Formula & System & Theory & Remark & Binding energy (positive if bound) relative to interstitial F 5.1 Å into the GaN, Fermi level at mid-gap of GaN [eV] & E$_b$ (positive = bound) vs. F_i at 5.1 Å depth in GaN, E$_F$ = E$_{CBM}$ of GaN [eV] \\
\hline
•N≡Ga3 dangling bond with an added F, near the interface of Al$_2$SiO$_5$ on GaN(0001) & at a depth of 1.2 Å in GaN, measured from interface 2 between its N face (000$\bar{1}$) and Al$_2$SiO$_5$ & HSE06 hybrid DFT & one site in one model; the site was built around H, so may be tight; a lower structure may be missing; the passivant doesn't stay bonded at the defect; the defect moves or rebonds away from this site; its depth differs with its charge; not checked against measurements & 2.97 & 2.46 \\